- Li2HgGeS3Se (Cm): LDA+U theoretical VBM–CBM gap 1.27 eV
- CaMnSb2 (P4/nmm), +3% biaxial strain in the (001) plane: HSE06 (remark: doubtful: so small a gap may close between the k-points) theoretical VBM–CBM gap 0.05 eV
- C14 Laves phase TiCr₂, under biaxial strain of -2.25% in the (101̄0) plane: r2SCAN theoretical VBM–CBM gap 0.00 eV
- hexagonal Sc₃C₂Ge (P6₃/mmc): r2SCAN theoretical VBM–CBM gap 0.00 eV
- tetragonal WO₃ (P4/ncc), under uniaxial strain of -0.75% in the [001] direction: TPSSh theoretical VBM–CBM gap 1.72 eV; vs expt.: unstrained WO3 (P21/c): band gap = 2.7 eV (indirect)
- trigonal CsHgTlCl₆ (P312), under uniaxial strain of +2% in the [112̄0] direction: r2SCAN theoretical VBM–CBM gap 2.49 eV
- tetragonal La₄Al₂O (I4/mmm), under +3.6% shear between [110] and [001]: HISS theoretical VBM–CBM gap 0.00 eV
- monoclinic Pt₂CuAl₄ (C2/m): MS-B86bl theoretical VBM–CBM gap 0.00 eV
- cubic In₂Sn (Fm3̄m): SCAN theoretical VBM–CBM gap 0.00 eV
- hexagonal ZrRhGa (P6̄m2): PBEsol+DMFT theoretical VBM–CBM gap 0.00 eV
- BaSr5Au4Zn4As8 (C2/m), at 1.5 GPa: HSE06 theoretical VBM–CBM gap 0.00 eV
- Bi2RuAlO6 (R-3), +1.5% biaxial strain in the (0001) plane: r2SCAN theoretical VBM–CBM gap 0.00 eV
- orthorhombic SnIn₂GeP₄ (Fmm2), under biaxial strain of +3% in the (001) plane: LDA theoretical VBM–CBM gap 0.00 eV
- cubic NaTi₂O₄ (Fd3̄m): r2SCAN theoretical VBM–CBM gap 0.00 eV
- C7H8P4Te (P21): HSE06+D3(BJ) theoretical VBM–CBM gap 0.79 eV
- TiSn3S4Te4 (C2): HSE06 theoretical VBM–CBM gap 0.00 eV